Formula  Symmetry  Theory  Result
Bi2OS2  P4/nmm  r²SCAN  hole effective mass in the heaviest direction 15.52 m0; VB1–VB2 splitting at the VBM 0.14 eV; closest approach in energy of the next band to the lowest conduction band in the vicinity of the CBM 0.00 eV; minimum splitting between the top two valence bands near the VBM 0.00 eV; r²SCAN mean in-plane hole mass 0.16 m0
ZnSb2O6  P42/mnm  r²SCAN  CBM effective mass 0.26 m0
CdGe(PO4)2  C2/m  r²SCAN  calculated direct band gap 4.01 eV
lithium sodium sulfate  P212121  r²SCAN  calculated VBM–CBM gap 6.5 eV
ordered Na0.5Li1.5S  Pmn21  r2SCAN+rVV10  cell volume per atom 16 Å³ per atom
TaSe2Br2  C2/m  HSE06+D3  formation energy per atom -0.8 eV atom⁻¹
SnBrF  Pnma  the Bethe-Salpeter equation (on r2SCAN's bands)  Bethe-Salpeter binding energy Eb of the first singlet exciton 0.342 eV; splitting between the lowest singlet and the lowest bright exciton 0.000 meV; total oscillator strength f_tot of the first bright exciton 0.55 per nm³; energy of the lowest singlet exciton relative to the lowest triplet 460.6 meV
RbPd2As2 (rubidium palladium arsenide)  Cmcm  r²SCAN  r2SCAN plasma frequency 3.22 eV; line resistivity at 8 nm linewidth and 300 K (square cross-section, r2SCAN) 36.1 μΩ-cm; phonon contribution to the resistivity at 77 K (Ziman formula, r2SCAN meta-GGA) 9.80 μΩ-cm; r2SCAN phonon-limited TCR at room temperature 0.35 % per K; Drude mean free time of electrons at room temperature from the r2SCAN functional 9.2 fs; ratio of the largest to the smallest principal resistivity 40.49